Calculated properties

crystal, space group, case, experimental value, theory, remark, electron affinity [eV]
SrGeN₂(001) surface, P2₁/c, 5.2 Å film, -, GGA-PBEsol, -, 2.02
La₅P₄As(010) surface, Immm, 12.0 Å film, -, HSE, -, 3.73
TlNbOBr₄, C2, "sheet, 2 layers", -, HSEsol, -, 5.31
Ca₂N₂I(010) surface, C2/c, 8.1 Å film, -, DFT-LDA, -, 2.60
RbHgSbSe₃(001) surface, P2₁/c, 4.2 Å film, -, PBEsol+D3, -, 3.35
La2NiPtO6, P21/c, "(010) surface, 5.7 Å film", -, r²SCAN+rVV10, -, 5.20
Ag₂InBS₄(100) surface, I-4, 8.3 Å film, -, r²SCAN, -, 4.30
CsLiTlBi(11-20) surface, R3m, 4.9 Å film, -, optB88-vdW, -, 2.61
Mg2SeTe, R-3m, "(11-20) surface, 8.0 Å film", -, GGA-PBEsol, -, 3.87
GaAl₄N₅(110) surface, I4/m, 4.6 Å film, -, r²SCAN, -, 3.44
SnO(010) surface, P2₁2₁2₁, 10.9 Å film, "SnO (P4/nmm): electron affinity = 3.8 eV (printed film about 4 nm thick, UPS)", EV93, -, 3.09
Ca₄InSb(101) surface, P4/mmm, 8.6 Å film, -, MS-PBEl, -, 2.11
YTaN₂O(100) surface, Pnma, 11.4 Å film, -, GGA-PBEsol, -, 3.50
RbNa₂AuO₂(100) surface, Pnnm, 11.2 Å film, -, r²SCAN+SOC, -, 1.66
LiLaAg₂P₂, -, "(10-10) film, about 15 Å thick (on the ordered crystal's own axes), with Au for the outermost Ag", -, AM05, -, 3.18
In2GaP2As, Cm, "(010) surface, 10.2 Å film", -, HSE03, -, 3.96
Si₄CGe₃(11-20) surface, P3m1, 7.4 Å film, -, GGA-PBEsol, -, 4.44
AgCuF₆(11-20) surface, R-3, 7.9 Å film, -, HISS, -, 8.92
CsZnAs(11-20) surface, P-6m2, 10.6 Å film, -, r²SCAN, -, 2.02
H3CdSI3, P1, "sheet, 2 layers", -, rVV10, doubtful, 3.44
Nb₃TeI₇, P3m1, "sheet, 2 layers", -, TM, doubtful, 4.11
Na₂Li₂PbSb₂, -, "(10-11) film, about 8 Å thick (on the ordered crystal's own axes), with Cu for the outermost Li", -, r²SCAN, -, 3.47
SrCuInSe3, P21/m, "(010) surface, 6.1 Å film", -, HSE, -, 3.19
GeSSe, Pmm2, "sheet, 1 layer", -, HISS, doubtful, 3.54
Pb₅SSe₄(110) surface, I4/m, 13.6 Å film, -, GGA-PBEsol, -, 3.84
Sn₂Te₅(010) surface, C2/m, 8.6 Å film, -, HSE, -, 3.89
RbNaTlBi, -, "(11-20) film, about 11 Å thick (on the ordered crystal's own axes), with K for the outermost Na", -, r²SCAN, -, 1.68
Li₃As(0001) surface, P6₃/mmc, 11.7 Å film, -, PBEsol+D3(BJ), -, 1.70
Ag2Au2AsF, Fdd2, "(010) surface, 3.6 Å film", -, HSE, -, 3.46
GaTaO₄(001) surface, C2/m, 19.1 Å film, -, r²SCAN, -, 3.06
Ti₂Pt₃Se₁₀, C2/m, "sheet, 1 layer", -, r²SCAN+D3(BJ), -, 5.01
Cd₄ZnS₄Te(010) surface, Imm2, 8.3 Å film, -, r²SCAN+rVV10, -, 4.05